Simulation summary

[LAK with a full core hole on r²SCAN geometries] a-InZnO (In:Zn = 1:5), O atom (of those within 4 Å) whose 1s level changes most at an O vacancy (charge +2) (remark: such values missed their lab check; a learned potential made the glass; some sites aren't minima in HSE06; some sites include a lasting rearrangement of the glass): scatter (1σ) of the shift of the centroid of the O K-edge absorption (over 25 sites) = 0.26 eV, shift of the centroid of the O K-edge absorption (relative to the same atom without the defect, mean over the 3 sites where it's bonded to 2 In and 2 Zn) = -0.22 eV, shift of the centroid of the O K-edge absorption (relative to the same atom without the defect, mean over the 11 sites where it's bonded to 1 In and 3 Zn) = -0.08 eV, shift of the centroid of the O K-edge absorption (relative to the same atom without the defect, mean over the 9 sites where it's bonded to 4 Zn) = -0.09 eV
[r2SCAN meta-GGA] diamond-cubic Ge [Fd-3m], As on Ge's site next to S on Ge's site, at the measured lattice, charge +1, C3v symmetry, local vibrational mode: the only one, 2-fold degenerate: harmonic wavenumber = 313 cm-1, harmonic wavenumber (64-site cell, one k-point) = 306 cm-1, harmonic wavenumber (³⁴S in place of ³²S at the defect's S) = 307 cm-1